Relaxed structures from a DFT study of the etch step (*O)SiCl3 + HCl(g) + H2O(g) → *OH + H2O(g) + SiCl4(g) (HCl breaking the last Si-O back bond, with H2O as the proton's relay; once the site has reacted with 1 HCl) on α-quartz SiO2(0001) with 9.7 geminal silanols per nm²

They can include metastable forms, forms that only their symmetry keeps from distorting, and reference structures, such as a clean host or a free molecule. Many lattices were held, and may come from another functional. Learned potentials proposed many of the starting structures, and made any amorphous part.

A slab (4 Cl, 30 H, 83 O and 35 Si atoms), relaxed in r2SCAN+rVV10 with the first 56 atoms held:
152
Lattice="12.8783 0 0 -6.4392 11.153 0 0 0 30" pbc="T T F"
O 4.898 0.035 6
H 0.004 0.703 6.009
O 0.299 1.628 6
H 8.283 2.296 6.009
O 8.578 3.221 6
H 3.683 3.89 6.009
O 3.978 4.815 6
H -0.916 5.483 6.009
O -0.621 6.408 6
H 7.363 7.076 6.009
O 7.658 8.001 6
H 2.764 8.669 6.009
O 3.058 9.595 6
H -1.836 10.263 6.009
H 6.634 0.006 6.192
H 2.035 1.599 6.192
H 10.314 3.192 6.192
H 5.714 4.786 6.192
H 1.115 6.379 6.192
H -3.484 7.972 6.192
H 4.794 9.565 6.192
O 7.541 0.274 6.441
O 2.942 1.867 6.441
O -1.658 3.46 6.441
O 6.621 5.053 6.441
O 2.022 6.647 6.441
O -2.578 8.24 6.441
O 5.701 9.833 6.441
Si 4.106 0.968 7.098
Si -0.493 2.562 7.098
Si 7.786 4.155 7.098
Si 3.187 5.748 7.098
Si -1.413 7.341 7.098
Si 6.866 8.935 7.098
Si 2.267 10.528 7.098
O 9.677 0.513 7.697
O 5.077 2.107 7.697
O 0.478 3.7 7.697
O 8.757 5.293 7.697
O 4.157 6.887 7.697
O -0.442 8.48 7.697
O -5.042 10.073 7.697
O -0.869 1.538 8.291
O 7.41 3.131 8.291
O 2.81 4.724 8.291
O -1.789 6.317 8.291
O 6.49 7.911 8.291
O 1.891 9.504 8.291
O -2.709 11.097 8.291
Si 10.744 0.739 8.89
Si 6.144 2.333 8.89
Si 1.545 3.926 8.89
Si -3.054 5.519 8.89
Si 5.225 7.113 8.89
Si 0.625 8.706 8.89
Si -3.974 10.299 8.89
O 4.845 10.471 9.426
O 6.557 0.906 9.525
O 2.033 2.526 9.532
O 10.317 4.113 9.519
O 5.721 5.705 9.485
O 1.095 7.288 9.481
O -3.481 8.883 9.469
O 10.065 1.561 10.097
O 5.474 3.178 10.088
O 0.861 4.775 10.096
O 9.142 6.372 10.091
O 4.495 7.946 10.065
O -0.083 9.529 10.094
O -4.663 11.139 10.073
Si 4.459 9.457 10.62
Si 1.724 1.458 10.713
Si 10.021 3.054 10.71
Si 5.443 4.668 10.69
Si 0.836 6.27 10.707
Si -3.759 7.872 10.696
Si -0.186 11.012 10.722
O 2.982 9.816 11.15
O 0.242 1.656 11.319
O 8.543 3.259 11.323
O 3.976 4.861 11.334
O 4.798 0.028 11.422
O -0.579 6.508 11.448
O 7.67 8.143 11.365
O 6.578 4.914 11.815
O 2.008 6.525 11.795
O -2.609 8.115 11.803
O 5.499 9.625 11.836
O 7.352 0.082 11.891
O 2.8 1.638 11.914
O -1.754 3.224 11.887
Si 6.891 9.063 12.44
Si 2.298 10.589 12.389
Si -0.464 2.484 12.512
Si 7.872 4.196 12.461
Si 3.285 5.798 12.453
Si -1.348 7.437 12.536
Si 4.117 0.969 12.553
O -5.032 10.307 12.825
O 9.677 0.592 13.001
O 5.179 2.112 12.971
O 8.985 5.24 12.97
O 4.385 6.846 12.98
O 0.618 3.523 13.099
O -0.329 8.548 13.133
H -5.425 10.94 13.439
O 2.061 9.52 13.57
O 11.99 1.465 13.713
O 7.394 3.327 13.734
O 2.785 4.925 13.714
O -1.849 6.605 13.812
O 6.505 8.228 13.77
O 3.759 0.178 13.935
Si 6.102 2.51 14.238
Si 5.323 7.238 14.248
Si 10.593 0.879 14.305
Si 1.548 4.077 14.298
Si -2.965 5.527 14.281
Si 0.815 8.755 14.256
O -1.975 4.335 14.773
O 6.104 6.011 14.943
O 1.491 7.461 14.935
O 6.619 1.167 14.996
H 4.474 9.791 15.011
O 2.354 2.938 15.144
H 10.507 3.492 15.111
H 5.689 5.14 15.14
H 1.034 6.611 15.146
O 5.254 3.502 15.223
H -0.37 4.808 15.157
H 3.416 7.812 15.248
H 0.068 10.638 15.234
O 9.97 2.018 15.266
O 0.6 4.995 15.252
H 8.015 6.099 15.336
O 4.354 8.084 15.265
O 4.339 10.733 15.268
H 4.312 3.293 15.354
Si -3.194 10.845 15.371
O 8.97 6.003 15.492
O 0.292 9.708 15.486
Cl -3.011 8.866 15.565
Cl 1.255 0.109 15.733
H 1.852 2.35 15.722
H 7.023 1.367 15.889
H 9.341 1.875 16.024
H 3.135 10.352 16.379
H 1.556 9.915 16.452
Cl 4.213 0.636 16.881
O 2.366 10.191 17.005
H 8.546 0.008 17.36
Cl 8.063 1.699 17.557

A slab (3 Cl, 27 H, 82 O and 35 Si atoms), relaxed in r2SCAN+rVV10 with the first 56 atoms held:
147
Lattice="12.8783 0 0 -6.4392 11.153 0 0 0 30" pbc="T T F"
O 4.898 0.035 6
H 0.004 0.703 6.009
O 0.299 1.628 6
H 8.283 2.296 6.009
O 8.578 3.221 6
H 3.683 3.89 6.009
O 3.978 4.815 6
H -0.916 5.483 6.009
O -0.621 6.408 6
H 7.363 7.076 6.009
O 7.658 8.001 6
H 2.764 8.669 6.009
O 3.058 9.595 6
H -1.836 10.263 6.009
H 6.634 0.006 6.192
H 2.035 1.599 6.192
H 10.314 3.192 6.192
H 5.714 4.786 6.192
H 1.115 6.379 6.192
H -3.484 7.972 6.192
H 4.794 9.565 6.192
O 7.541 0.274 6.441
O 2.942 1.867 6.441
O -1.658 3.46 6.441
O 6.621 5.053 6.441
O 2.022 6.647 6.441
O -2.578 8.24 6.441
O 5.701 9.833 6.441
Si 4.106 0.968 7.098
Si -0.493 2.562 7.098
Si 7.786 4.155 7.098
Si 3.187 5.748 7.098
Si -1.413 7.341 7.098
Si 6.866 8.935 7.098
Si 2.267 10.528 7.098
O 9.677 0.513 7.697
O 5.077 2.107 7.697
O 0.478 3.7 7.697
O 8.757 5.293 7.697
O 4.157 6.887 7.697
O -0.442 8.48 7.697
O -5.042 10.073 7.697
O -0.869 1.538 8.291
O 7.41 3.131 8.291
O 2.81 4.724 8.291
O -1.789 6.317 8.291
O 6.49 7.911 8.291
O 1.891 9.504 8.291
O -2.709 11.097 8.291
Si 10.744 0.739 8.89
Si 6.144 2.333 8.89
Si 1.545 3.926 8.89
Si -3.054 5.519 8.89
Si 5.225 7.113 8.89
Si 0.625 8.706 8.89
Si -3.974 10.299 8.89
O 4.821 10.465 9.432
O 6.566 0.911 9.527
O 2.055 2.532 9.536
O 10.304 4.102 9.49
O 5.715 5.699 9.478
O 1.086 7.283 9.477
O -3.48 8.89 9.489
O 10.067 1.562 10.097
O 5.466 3.176 10.091
O 0.86 4.768 10.093
O 9.142 6.375 10.093
O 4.5 7.934 10.069
O -0.074 9.535 10.095
O -4.653 11.148 10.078
Si 4.458 9.442 10.627
Si 1.749 1.468 10.721
Si 10.022 3.06 10.693
Si 5.43 4.669 10.687
Si 0.826 6.262 10.7
Si -3.752 7.871 10.716
Si -0.156 11.015 10.728
O 2.973 9.743 11.175
O 0.272 1.696 11.332
O 8.547 3.259 11.321
O 4.834 0.033 11.441
O 3.976 4.875 11.356
O -0.602 6.463 11.422
O 7.691 8.16 11.405
O -1.736 3.284 11.838
O 6.57 4.912 11.81
O 1.994 6.528 11.789
O -2.599 8.086 11.828
O 5.515 9.628 11.819
O 7.393 0.093 11.884
O 2.836 1.636 11.923
Si 7.874 4.211 12.439
Si 2.326 10.573 12.396
Si -0.436 2.584 12.482
Si 3.285 5.841 12.454
Si -1.329 7.392 12.537
Si 6.886 9.076 12.471
Si 4.145 0.961 12.572
O 9.765 0.569 12.925
O 8.979 5.261 12.948
O -5.062 10.335 12.884
O 5.215 2.088 13.03
O 0.646 3.657 13.014
O 4.373 6.907 12.966
O -0.275 8.479 13.091
H -5.508 10.95 13.482
O 2.042 9.59 13.639
O -0.855 1.648 13.735
O 7.41 3.348 13.733
O 2.803 5.003 13.751
O -1.818 6.539 13.817
O 6.496 8.229 13.789
O 3.798 0.158 13.95
Si 10.715 0.814 14.22
Si 6.114 2.577 14.278
Si 1.557 4.122 14.265
Si -2.971 5.494 14.268
Si 5.286 7.276 14.264
Si 0.776 8.808 14.288
O -2.049 4.247 14.765
O 6.07 6.028 14.933
O 4.881 10.663 14.909
O 2.367 2.93 15.035
O 1.453 7.52 14.991
H 10.411 3.423 15.099
H 4.468 9.795 15.092
O 6.779 1.369 15.184
H 4.233 3.341 15.237
H -0.358 4.768 15.185
H 5.624 5.192 15.176
H 0.995 6.676 15.188
H 0.195 10.717 15.187
H 8.925 1.68 15.282
O 9.888 1.784 15.258
O 5.196 3.507 15.252
O 0.602 4.968 15.277
H 8.015 6.123 15.298
H 3.362 7.827 15.278
O 4.309 8.067 15.31
O 0.076 9.773 15.381
Si -3.153 10.788 15.368
H 1.87 2.274 15.544
O 8.959 5.971 15.48
Cl -3.051 8.808 15.552
Cl 1.342 0.138 15.804
H 6.327 1.269 16.036
Cl 4.306 0.547 16.901

A slab (4 Cl, 30 H, 83 O and 35 Si atoms), relaxed in r2SCAN+rVV10 with the first 56 atoms held:
152
Lattice="12.8783 0 0 -6.4392 11.153 0 0 0 30" pbc="T T F"
O 4.898 0.035 6
H 0.004 0.703 6.009
O 0.299 1.628 6
H 8.283 2.296 6.009
O 8.578 3.221 6
H 3.683 3.89 6.009
O 3.978 4.815 6
H -0.916 5.483 6.009
O -0.621 6.408 6
H 7.363 7.076 6.009
O 7.658 8.001 6
H 2.764 8.669 6.009
O 3.058 9.595 6
H -1.836 10.263 6.009
H 6.634 0.006 6.192
H 2.035 1.599 6.192
H 10.314 3.192 6.192
H 5.714 4.786 6.192
H 1.115 6.379 6.192
H -3.484 7.972 6.192
H 4.794 9.565 6.192
O 7.541 0.274 6.441
O 2.942 1.867 6.441
O -1.658 3.46 6.441
O 6.621 5.053 6.441
O 2.022 6.647 6.441
O -2.578 8.24 6.441
O 5.701 9.833 6.441
Si 4.106 0.968 7.098
Si -0.493 2.562 7.098
Si 7.786 4.155 7.098
Si 3.187 5.748 7.098
Si -1.413 7.341 7.098
Si 6.866 8.935 7.098
Si 2.267 10.528 7.098
O 9.677 0.513 7.697
O 5.077 2.107 7.697
O 0.478 3.7 7.697
O 8.757 5.293 7.697
O 4.157 6.887 7.697
O -0.442 8.48 7.697
O -5.042 10.073 7.697
O -0.869 1.538 8.291
O 7.41 3.131 8.291
O 2.81 4.724 8.291
O -1.789 6.317 8.291
O 6.49 7.911 8.291
O 1.891 9.504 8.291
O -2.709 11.097 8.291
Si 10.744 0.739 8.89
Si 6.144 2.333 8.89
Si 1.545 3.926 8.89
Si -3.054 5.519 8.89
Si 5.225 7.113 8.89
Si 0.625 8.706 8.89
Si -3.974 10.299 8.89
O -3.452 8.883 9.445
O 4.84 10.474 9.443
O 6.554 0.91 9.535
O 2.024 2.523 9.535
O 10.319 4.114 9.521
O 5.72 5.708 9.488
O 1.105 7.292 9.483
O 10.061 1.562 10.093
O 5.467 3.189 10.085
O 0.867 4.781 10.099
O 9.13 6.368 10.081
O 4.494 7.945 10.067
O -0.092 9.529 10.087
O -4.665 11.131 10.075
Si 4.441 9.453 10.628
Si 1.713 1.453 10.712
Si 10.018 3.053 10.707
Si 5.441 4.677 10.7
Si 0.839 6.277 10.711
Si -3.771 7.873 10.663
Si -0.199 11.007 10.723
O 2.959 9.803 11.149
O 0.226 1.636 11.314
O 8.538 3.255 11.317
O 7.637 8.176 11.26
O 4.777 0.021 11.405
O 3.997 4.909 11.38
O -0.588 6.527 11.43
O 6.584 4.919 11.82
O 2.001 6.533 11.809
O -2.66 8.094 11.81
O 7.33 0.065 11.901
O 2.785 1.632 11.917
O -1.76 3.218 11.886
O 5.464 9.606 11.866
Si 6.886 9.038 12.395
Si 2.266 10.551 12.401
Si 4.102 0.954 12.545
Si -0.477 2.465 12.511
Si 7.871 4.185 12.46
Si 3.267 5.818 12.503
Si -1.372 7.443 12.52
O -5.05 10.282 12.811
O 9.645 0.555 13.015
O 5.171 2.089 12.965
O 8.983 5.227 12.973
O 0.617 3.486 13.102
O 4.327 6.88 13.097
O -0.396 8.598 13.099
H -5.466 10.927 13.399
O 2.026 9.467 13.566
O 11.962 1.443 13.704
O 7.388 3.306 13.725
O 2.757 4.899 13.724
O 6.587 8.103 13.676
O -1.835 6.584 13.797
O 3.745 0.154 13.922
Si 6.1 2.483 14.228
Si 0.76 8.709 14.233
Si 10.567 0.865 14.305
Si 1.541 4.029 14.312
Si -2.951 5.512 14.271
Si 5.394 7.195 14.269
O -1.981 4.302 14.758
O 1.328 7.36 14.855
O 6.614 1.143 14.989
O 6.124 5.948 14.98
H 4.526 9.799 15.038
O 2.385 2.888 15.127
H 10.485 3.467 15.1
H 5.703 5.067 15.131
H 0.856 6.541 15.111
O 5.249 3.476 15.213
H -0.397 4.685 15.177
H 0.051 10.6 15.225
O 9.939 2.002 15.265
H 4.3 3.276 15.32
O 0.57 4.868 15.309
H 8.035 6.053 15.336
O 4.319 10.729 15.282
O 4.588 8.108 15.378
Si -3.216 10.816 15.351
O 8.992 5.988 15.492
Cl -3.042 8.836 15.544
O 0.262 9.669 15.478
Cl 1.233 0.083 15.717
H 1.901 2.336 15.753
H 7.012 1.336 15.886
H 9.322 1.848 16.03
H 4.806 7.941 16.3
H 3.078 10.304 16.318
H 1.503 9.849 16.411
Cl 4.19 0.597 16.869
O 2.328 10.122 16.96
H 2.075 11.079 17.335
Cl 8.048 1.633 17.567
